Calculated properties

| Formula | Symmetry | Method | RPBE adsorption energy of C [eV] | RPBE adsorption energy of O [eV] | RPBE adsorption energy difference E_ads(C) − E_ads(O) [eV] |
|---|---|---|---|---|---|
| HfPd₂Au(1 1 2) slab | I4/mmm | RPBE | 3.55 | -0.49 | 4.04 |